Calculated properties

| compound | symmetry | case | theory | remark | result |
|---|---|---|---|---|---|
| Bi2Ti | Fddd, no. 70 | - | PET-OMat-S (machine-learned potential) | - | Hill shear modulus 31.53 GPa; aggregate Young's modulus Y (VRH) 82.53 GPa; Poisson's ratio (Voigt–Reuss–Hill average) 0.309; isotropic aggregate VP 3.296 km/s; polycrystalline shear wave velocity 1.734 km/s; θD from the mean sound velocity 198.5 K |
| Ge7Si5 | Pm | neutral Si interstitial, 24-atom cell, Ge-rich | MS-B86bl | doubtful: it includes the strain energy of another functional's geometry | E_f 3.88 eV |
| Zn2NiSc3 (100) surface | Cmmm, no. 65 | 11.6-Å-thick slab | r²SCAN | - | calculated electronic band gap 0.00 eV |
| Ga5CuCo4 (110) surface | P4/mmm, no. 123 | 6.0-Å-thick slab | r²SCAN | doubtful | mean density of states in a window of roughly ±0.2 eV centred on EF 0.478 states/eV per atom; electron spin polarization in an energy window around EF -5.42 %; largest atomic spin magnetic moment 1.494 Bohr magnetons |
| MnHgC4N4S4 | I-4 | As substituting for S, 1 in 8 | r2SCANh | - | calculated occupied-unoccupied gap 1.800 eV; total spin magnetic moment of the cell 11 Bohr magnetons; largest atomic spin magnetic moment 4.448 Bohr magnetons |
| AlNiLa3S7 | P63, no. 173 | Au dopant on a Ni site, 1-in-4 replacement | PBEsol | not the ground state | total spin magnetic moment of the cell 5 Bohr magnetons; largest atomic spin magnetic moment 1.103 Bohr magnetons |
| Zn2ZrF8 | C2/m | (001) surface, 8.5 Å film | HSE06 | - | calculated electronic band gap 7.18 eV |
| AlGa4InAs5N | P3, no. 143 | - | r²SCAN | - | volumetric mass density 5.294 g/cm3; mean NN distance 2.256 Å; cell parameter a 6.775 Å; c-axis lattice parameter 6.386 Å; N–neighbour distance averaged over the 4 closest atoms 2.014 Å; As–neighbour distance averaged over the 4 closest atoms 2.492 Å |